clean monoclinic HfO₂(001) surface, surface Hf atom (bonded to 6 O; 0.9 Å below the adsorbate-free surface's top heavy atom) beside reacted HCOOH (split into CHO2 (on Hf) and H (on O)), 0.95 nm⁻² coverage | HSE06 ΔSCF on r2SCAN+rVV10 geometries (remark: its lab check passed, but had no case like this; the surface is metastable, as it has a lower form; other products may be lower; less sure for a transition metal in a compound) | Hf 4f7/2 chemical shift referenced to the substrate's own Hf 4f7/2 line 0.03 eV